First-principles data

At the r²SCAN+rVV10 level, VRb<sub>3</sub>Te<sub>2</sub>S<sub>2</sub> (space group Fmm2, orthorhombic) shows a hole effective mass along b of 0.56 m₀, a c-axis hole mass m<sub>h</sub>,c of 1.1 m₀ and an a-axis hole effective mass of 11 m₀.
According to r2SCAN, Ba<sub>2</sub>Ge<sub>2</sub>Si (space group C2/m, monoclinic) has an average interband contribution to Im(ε) in the 800–2500 nm range of 20.
At the r2SCAN level, Sc8Pd2Pt (space group C2/m) shows a plasma energy of 1.72 eV, a root-mean-square Fermi velocity of 1.86 ×10⁵ m/s, a ρλ of 33.5 ×10⁻¹⁶ Ω m², an ω<sub>p</sub>,min of 1.16 eV, a max. plasma freq. of 2.24 eV and a resistivity–mean free path product along the best axis of 20.3 ×10⁻¹⁶ Ω m².
At the r²SCAN+rVV10 level, LuKSe<sub>2</sub> (space group R-3m, rhombohedral) shows a potassium electric field gradient (V<sub>zz</sub>) of -1.68 ×10²¹ V/m², a η<sub>Q</sub>(K) of 0.00, an absolute value of the nuclear quadrupole coupling constant of potassium of 2.44 MHz, a highest ν<sub>NQR</sub>(K) of 1.22 MHz, a lutetium electric field gradient (V<sub>zz</sub>) of 1.92 ×10²¹ V/m² and a η<sub>Q</sub>(Lu) of 0.00.
According to r2SCAN, monoclinic La2LuRhO6 (space group No. 14) has a lanthanum 5d occupation number per atom of 1.1, a band center ε_5d − E<sub>VBM</sub> of occupied La states of -3.87 eV, a lanthanum 4f occupation number per atom of 0.2, a band center ε_4f − E<sub>VBM</sub> of occupied La states of -2.82 eV, a lutetium 5d occupation number per atom of 1.2 and a band center ε_5d − E<sub>VBM</sub> of occupied Lu states of -3.96 eV.
At the r2SCAN level, In<sub>2</sub>ZnAu<sub>9</sub> (space group P-1, triclinic) shows a product of resistivity and electron mean free path along the least favourable axis of 15.4 ×10⁻¹⁶ Ω m².
At the r2SCAN level, Pd<sub>3</sub>Li<sub>2</sub>P (space group R-3m, rhombohedral) shows an abs. cross section per particle volume (small sphere in water, 400–700 nm) of 19 μm²/μm³ and an abs. cross section per particle volume (small sphere in water, 700–1350 nm) of 11 μm²/μm³.
At the r2SCAN level, PtMg<sub>11</sub>Sr (space group C2/m, monoclinic) shows a product of resistivity and electron mean free path along the least favourable axis of 16.6 ×10⁻¹⁶ Ω m².